| Crystal | Space group | System | Method | Result |
|---|---|---|---|---|
| Al4SbAs3 | P-43m, #215 | +0.75% biaxial strain in the (001) plane | PET-MAD-S 1.6 (machine-learned potential) | strain-induced change in total energy 0.705 meV per atom; average in-plane stress (σxx + σyy)/2 (tensile > 0) 0.657 GPa |
| Hg6SeTe5 | P3m1, #156 | +2.4% shear strain between [1-100] and [0001] | PET-OMat-S (machine-learned potential) | strain-induced change in total energy 0.801 meV per atom; shearing stress 0.307 GPa |
| Ru11Mo | Pmm2 | +1% uniaxial strain along [100] | CHGNet 0.3.0 (machine-learned potential) | strain-induced change in total energy 0.586 meV per atom; applied uniaxial stress (σ > 0 for tension) 1.338 GPa |
| LuF3 (lutetium fluoride) | P-3m1, #164 | +3% shear strain between [1-100] and [11-20] | DFT (PBEsol) | strain-induced change in total energy 2.315 meV per atom; shearing stress 1.791 GPa |
| ZrPbBr6 | - | 2D form, -1.5% biaxial strain in its plane | DFT-LDA | strain-induced change in total energy 1.398 meV per atom; average in-plane stress (tensile positive) -0.273 N/m |
| ZrTi5 | P-6m2 | +2% uniaxial strain along [11-20] | PET-MAD-S 1.6 (machine-learned potential) | strain-induced change in total energy 1.296 meV per atom; applied uniaxial stress (σ > 0 for tension) 1.498 GPa |
| wurtzite gallium phosphide | P63mc, #186 | +2.4% shear strain between [11-20] and [0001] | DFT (PBE) | strain-induced change in total energy 1.555 meV per atom; shearing stress 1.002 GPa |
| Pt4MgLi | P-6, #174 | +3.6% biaxial strain in the (0001) plane, other dimensions held | MACE-MPA-0 (machine-learned potential) | strain-induced change in total energy 40.43 meV per atom; average in-plane stress (σxx + σyy)/2 (tensile > 0) 10.45 GPa |
| NbP (niobium phosphide) | P-6m2, #187 | -2.25% biaxial strain in the (10-10) plane, other dimensions held | PET-OMAD-S (machine-learned potential) | strain-induced change in total energy 23.19 meV per atom; average in-plane stress (σxx + σyy)/2 (tensile > 0) -11.13 GPa |
| Ti4TaC5 | I4/mmm, #139 | +1.6% biaxial strain in the (100) plane | PET-MAD-S 1.6 (machine-learned potential) | strain-induced change in total energy 8.595 meV per atom; average in-plane stress (σxx + σyy)/2 (tensile > 0) 8.136 GPa |
| Ge3Si3N8 | R3 | +2% biaxial strain in the (10-10) plane, other dimensions held | PET-OMat-S (machine-learned potential) | strain-induced change in total energy 13.61 meV per atom; average in-plane stress (σxx + σyy)/2 (tensile > 0) 9.773 GPa |
| Li4RbCsCl6 | C2/m, #12 | +1% biaxial strain in the (001) plane | SevenNet-l3i5 (machine-learned potential) | strain-induced change in total energy 0.673 meV per atom; average in-plane stress (σxx + σyy)/2 (tensile > 0) 0.431 GPa |